cadmium(II) telluride (Pmmn, No. 59), In at the Cd position (site 2 of 2), 1 in 12; DFT-r2SCAN; lattice constant a 4.656 Å; lattice constant b 14.40 Å; lattice constant c 6.901 Å; mean distance from the doped site to its 4 nearest neighbours 2.951 Å; change in volume per atom 0.869 %
Zr3RhCu2Al3 (P-62m, No. 189), Ga at the Al position, 11.1% Ga; DFT-r2SCAN; lattice constant a 6.559 Å; lattice constant c 4.047 Å; mean distance from the doped site to its 12 nearest neighbours 2.861 Å; change in volume per atom -0.186 %